First-principles data

CoGdC (P42/mmc); r2SCAN; mean interband ε2 from 800 to 2500 nm: 19
LiN3·H2O (P63/mcm); r²SCAN shifted to the HSE06 gap; refractive index at 589 nm (across c): 1.93; refractive index at 589 nm (along c): 1.44